First-principles data

Compound	Symmetry	System	Method	Work function [eV]
GaRuSc	Imma	(011) face, half a plane of Sc termination above RuGa2	DFT (r2SCAN)	3.14
NiPd4Al	Cmmm	(110) surface, ending in Pd over Ni	DFT (r2SCAN)	4.55
Rh4Mg	I4/m	(110) face, Rh termination above Rh and Rh	DFT (r2SCAN)	4.58
SnGaAu2La	P4/nmm	(101) face, AuGa termination above Au	DFT (r2SCAN)	4.50
Al4Ga3InBa2	P-4m2	(100) face, BaInGaAl2 termination above BaGa2Al2	DFT (r2SCAN)	3.57
CuNi3	P4/mmm	(100) face, half a plane of NiCu termination above 2 Ni	DFT (r2SCAN)	4.47
ReUC2	Pnma	(100) face, URe termination above C	DFT (r2SCAN)	3.62
ZrHf2N	Cmmm	(110) face, half a plane of Zr termination above Hf	DFT (r2SCAN)	3.67
Ba2Pd2Ga3	C2/m	(100) surface, ending in Ga over Ba	DFT (r2SCAN)	2.71
Sn3Eu	Pm-3m	(110) face, 2 Sn termination above EuSn	DFT (r2SCAN)	4.19
Mg24Ho5	I-43m	(211) face, Ho termination above 2 Mg	DFT (r2SCAN)	3.30
Ga2Co3Fe	P-3m1	(10-10) face, FeCo2Ga termination above Co2Ga2	DFT (r2SCAN)	4.43
ReB2-type tungsten diboride	-	(0001) face, W termination above B	DFT (r2SCAN)	5.06
Zn12Er	I4/mmm	(101) face, half a plane of Zn termination above Zn and 4 Zn	DFT (r2SCAN)	4.37
Pt2BaP	I41/amd	(101) face, Pt termination above Ba	r2SCAN+rVV10	3.17
Ba2Ge	Pnma	(100) face, Ba termination above Ba	DFT (r2SCAN)	1.87
Ni3Gd	R-3m	(0001) face, half a plane of Ni termination above Gd	DFT (r2SCAN)	3.05
SrNi2Sn2	P4/nmm	(100) surface, ending in SrNi2Sn2 over SrNi2Sn2	DFT (r2SCAN)	3.85
Al2CoZr6	P-62m	(0001) face, Zr3Al2 termination above Zr3Co	DFT (r2SCAN)	3.52
SnPdSrGe2	I4mm	(101) face, Ge termination above Sn	DFT (r2SCAN)	4.50
zirconium dodecaboride	Fm-3m	(110) face, ZrB2 termination above 5 B	DFT (r2SCAN)	4.20
Ti7ZrN8	Fm-3m	(111) face, half a plane of Ti termination above 4 N	DFT (r2SCAN)	3.67
CuRhMg4	I422	(110) face, Mg termination above RhCu	DFT (r2SCAN)	3.87
SrZnSb2	Pnma	(001) surface, ending in SrZnSb2 over SrZnSb2	r2SCAN+rVV10	3.80